Compound & Symmetry & experiment & Functional & Result \\
\hline
3R-CuGaO$_2$ & - & density 6.034 g/cm³ (X-ray) & DFT (r2SCAN) & D$_{calc}$ 6.30 g/cm^3; decomposition energy (negative if stable) -12 meV atom⁻¹; cohesive energy of the solid 4.61 eV/atom \\
ScNbGaC & P-6m2 & - & DFT (r2SCAN) & D$_{calc}$ 5.90 g/cm^3; decomposition energy (negative if stable) 41 meV atom⁻¹; cohesive energy of the solid 5.90 eV/atom; total density of states (TDOS) at E$_F$ 0.32 per eV per atom \\
D022 VAl$_3$ & I4/mmm, tetragonal & - & DFT (r2SCAN) & D$_{calc}$ 3.79 g/cm^3; decomposition energy (negative if stable) -108 meV atom⁻¹; cohesive energy of the solid 4.20 eV/atom; total density of states (TDOS) at E$_F$ 0.17 per eV per atom \\
Mn3Fe3Co2Ni4 & Pmm2 & - & DFT (r2SCAN) & D$_{calc}$ 7.94 g/cm^3; decomposition energy (negative if stable) 47 meV atom⁻¹; cohesive energy of the solid 4.50 eV/atom; total density of states (TDOS) at E$_F$ 0.77 per eV per atom \\
Sr9In3O2 & P-3m1 & - & DFT (r2SCAN) & D$_{calc}$ 4.37 g/cm^3; decomposition energy (negative if stable) 30 meV atom⁻¹; cohesive energy of the solid 3.19 eV/atom; total density of states (TDOS) at E$_F$ 0.63 per eV per atom \\
ZrH$_3$ & Pm$\bar{3}$n, cubic & - & DFT (r2SCAN) & D$_{calc}$ 5.48 g/cm^3; decomposition energy (negative if stable) 72 meV atom⁻¹; cohesive energy of the solid 3.58 eV/atom; total density of states (TDOS) at E$_F$ 0.21 per eV per atom \\
Mg$_3$Zn$_3$In$_2$N$_2$S$_6$ & Pca2$_1$, orthorhombic & - & DFT (r2SCAN) & D$_{calc}$ 3.84 g/cm^3; decomposition energy (negative if stable) 50 meV atom⁻¹; cohesive energy of the solid 3.57 eV/atom \\
Cd$_9$O$_2$S$_7$ & P$\bar{4}$m2, tetragonal & - & DFT (r2SCAN) & D$_{calc}$ 5.11 g/cm^3; decomposition energy (negative if stable) 35 meV atom⁻¹; cohesive energy of the solid 2.87 eV/atom \\